Simulation summary

## BaLaAgS₃ (Cmcm, #63), +3% uniaxial strain along [001]
hybrid DFT (HSE06) results
minimum optical phonon frequency ω_min at the Γ point (imaginary modes negative): 45.96 1/cm

## TiSi3C4 (R3m)
r2SCANh results
calculated VBM–CBM gap: 1.87 eV